{"formula": "SmMn2Si2", "sg": "I4/mmm", "case": "(001) biaxial strain, ε = -1%", "xc": "MACE-MPA-0 (machine-learned potential)", "wavenumber of the lowest-lying optical phonon at the Brillouin zone centre (negative if imaginary) [cm^-1]": 145.4}
{"formula": "K3Cl2Br", "sg": "P-3m1", "case": "(0001) biaxial strain, ε = -1%", "xc": "GGA-PBE", "unit-cell edge length a [Å]": 5.393, "c lattice constant [Å]": 7.062, "crystallographic density Dx [g/cm³]": 2.503, "average nearest-neighbor distance [Å]": 3.318, "shortest Br nearest-neighbour distance [Å]": 3.375, "distance from Br to its farthest first-shell neighbor [Å]": 3.531}
{"formula": "Sr2AlBiO6", "sg": "Fm-3m", "xc": "SevenNet-l3i5 (machine-learned potential)", "E_f [eV atom⁻¹]": -2.23}
{"formula": "LaNi7In6", "sg": "Ibam", "xc": "GGA-PBE", "net magnetic moment μ [μB per atom]": 0.00}